[r2SCAN meta-GGA] AgAu₄Zn₂ (space group I4/mmm): real part of the dielectric constant at a wavelength of 633 nm = -19, ε″(633 nm) = 11
[r2SCAN meta-GGA] Cu₅Al (space group P-62m): real part of the dielectric constant at a wavelength of 633 nm = -20, ε″(633 nm) = 9.4
[r2SCAN meta-GGA] Nb₂W₄Si₅ (space group Ibam): real part of the dielectric constant at a wavelength of 633 nm = 4.5, ε″(633 nm) = 20
[r2SCAN meta-GGA] D1a WNi₄: real part of the dielectric constant at a wavelength of 633 nm = 11, ε″(633 nm) = 35